DFT results

Calculations on Co at the Σ9 (221)[1-10] symmetric tilt grain boundary in fcc Cu (substituting for Cu, 2.61 solute atoms per nm²) with PBEsol + Landauer transport (remark: the same calculation in r2SCAN missed its lab check on pure metals' clean boundaries; the solute hardly binds there; the solute's site lies off the boundary plane; the functionals differ widely on the added resistance; what a magnetic solute adds depends strongly on the functional; may not be converged) yield a specific resistance of one spin channel alone (spin up) of 0.579 fΩ m² and a specific resistance of one spin channel alone (spin down) of 1.54 fΩ m².